Simulation summary

* amorphous InGaZnO4 of low density (5.24 g/cm³), In atom (bonded to 4 O at 2.04 to 2.09 Å), defect-free, quenched sample 3: r²SCAN (remark: such values missed their lab check, which had only other elements; a learned potential made the glass) nuclear quadrupole interaction constant C_Q(¹¹⁵In) 221 MHz, EFG tensor asymmetry 0.40